Within r2SCAN+rVV10, the (100) surface of CaBiO3 (space group P21/c) is found to have a surface energy γ of 1.0 J m-2. Within r2SCAN meta-GGA, the (01-2) face of ordered Mg2Zr0.5Ti2.5O8 (space group P1, triclinic) is found to have a surface energy γ of 1.2 J m-2. Within r2SCAN+rVV10, the (11-23) face of Ta2Mo3Si (space group P6_3/mmc, hexagonal) is found to have a surface energy γ of 3.2 J m-2. Within r2SCAN+rVV10, the (130) face of Li2BaAu3 (space group Cmcm, orthorhombic) is found to have a surface energy γ of 0.8 J m-2.